Calculated properties

We ran MACE-MPA-0+D3(BJ) (machine-learned potential) on LaLuSe3 (Pnma) (remark: without LO-TO splitting) and found that its highest zone-center phonon is 207 cm-1.
When Pd$_{5}$CuCd$_{4}$ (#123) (under uniaxial strain of +4.5% in the [110] direction) is calculated with DFT-r2SCAN, the lattice constant a is 3.146 Å, the lattice constant c is 16.63 Å, the density is 10.55 g/cm³, the mean distance to the nearest neighbour is 2.736 Å, the shortest distance from Pd to its first shell of neighbours is 2.606 Å and the longest distance from Pd to its first shell of neighbours is 3.146 Å.